r2SCAN+U shifted to the HSE06 gap run on orthorhombic BFe₂GaO₅ (space group Pbam) finished: computed optical absorption onset relative to E_g = 1.55 eV, E_onset (direct absorption, α = 10/μm) = 5.29 eV, direct optical absorption coefficient α at λ = 589 nm = 0.00 per μm, maximum theoretical PV efficiency for a 0.5-micrometer-thick absorber (direct absorption only) = 1.3 %
r2SCAN shifted to the HSE06 gap run on CaTaO2N (space group P21/c) finished: computed optical absorption onset relative to E_g = 0.12 eV, E_onset (direct absorption, α = 10/μm) = 3.00 eV, direct optical absorption coefficient α at λ = 589 nm = 0.00 per μm, maximum theoretical PV efficiency for a 0.5-micrometer-thick absorber (direct absorption only) = 11.6 %
r2SCAN shifted to the HSE06 gap run on Ca4FeN4 (space group Ibca) finished: computed optical absorption onset relative to E_g = 0.22 eV, E_onset (direct absorption, α = 10/μm) = 2.29 eV, direct optical absorption coefficient α at λ = 589 nm = 3.6 per μm, maximum theoretical PV efficiency for a 0.5-micrometer-thick absorber (direct absorption only) = 22.3 %
r2SCAN shifted to the HSE06 gap run on α-NbO₂ (space group I4₁/a) finished: computed optical absorption onset relative to E_g = 0.21 eV, E_onset (direct absorption, α = 10/μm) = 1.83 eV, direct optical absorption coefficient α at λ = 589 nm = 27 per μm, maximum theoretical PV efficiency for a 0.5-micrometer-thick absorber (direct absorption only) = 24.8 %